{"formula": "In2PdIrBa", "sg": "P4/nmm", "xc": "DFT (r2SCAN)", "lattice constant a [Å]": 4.754, "lattice constant c [Å]": 10.68}
{"formula": "InSc2YN4", "sg": "Imma", "xc": "DFT (r2SCAN)", "lattice constant a [Å]": 6.552, "lattice constant b [Å]": 6.594, "lattice constant c [Å]": 9.315}
{"formula": "Cr3Si-type triniobium aluminide", "case": "Re substituting for Al (Re_Al), 1/8 substitution", "xc": "DFT (r2SCAN)", "lattice constant a [Å]": 5.180, "mean distance from the doped site to its 12 nearest neighbours [Å]": 2.881, "change in volume per atom [%]": -0.163}
{"formula": "In5CuPd6", "sg": "C2/m", "xc": "DFT (r2SCAN)", "lattice constant a [Å]": 7.886, "lattice constant b [Å]": 13.70, "lattice constant c [Å]": 4.559}
{"formula": "TiTaMoAl", "sg": "P4mm", "case": "Nb substituting for Ta, 1 in 8", "xc": "DFT (r2SCAN)", "lattice constant a [Å]": 3.274, "lattice constant c [Å]": 6.110, "mean distance from the doped site to its 14 nearest neighbours [Å]": 2.965, "change in volume per atom [%]": 0.029}
{"formula": "CdLiRbS2", "sg": "F222", "xc": "hybrid DFT (HSE06)", "lattice constant a [Å]": 4.207, "lattice constant c [Å]": 13.96, "density [g/cm³]": 3.615, "mean distance to the nearest neighbour [Å]": 2.759, "mean distance from Cd to its 4 nearest neighbours [Å]": 2.545}
{"formula": "SnCaAs2O8", "sg": "C2/m", "xc": "hybrid DFT (HSE06)", "lattice constant a [Å]": 8.247, "lattice constant b [Å]": 5.532, "lattice constant c [Å]": 7.262}
{"formula": "Al5Co4Rh", "sg": "P4/mmm", "xc": "DFT (r2SCAN)", "lattice constant a [Å]": 2.860, "lattice constant c [Å]": 14.27}
{"formula": "PtCoBa2O6", "sg": "Fm-3m", "case": "Cd substituting for Co (Cd_Co), 1/4 substitution", "xc": "DFT (r2SCAN)", "remark": "not the ground state", "lattice constant a [Å]": 8.101, "mean distance from the doped site to its 6 nearest neighbours [Å]": 2.143, "change in volume per atom [%]": 3.477}
{"formula": "Ga3In5Ba2", "sg": "C222", "case": "Al substituting for In (Al_In) (site 2 of 4), 1/15 substitution", "xc": "DFT (r2SCAN)", "lattice constant a [Å]": 6.799, "lattice constant b [Å]": 6.810, "lattice constant c [Å]": 11.61, "mean distance from the doped site to its 4 nearest neighbours [Å]": 2.867, "change in volume per atom [%]": -1.072}
{"formula": "Cu4CoPt2", "sg": "C2/m", "xc": "DFT (r2SCAN)", "lattice constant a [Å]": 4.587, "lattice constant b [Å]": 2.654, "lattice constant c [Å]": 14.86, "density [g/cm³]": 12.98, "mean distance to the nearest neighbour [Å]": 2.553, "mean distance from Co to its 12 nearest neighbours [Å]": 2.590}
{"formula": "Al9NbTi2", "sg": "C2/m", "xc": "DFT (r2SCAN)", "lattice constant a [Å]": 9.395, "lattice constant b [Å]": 3.822, "lattice constant c [Å]": 11.47}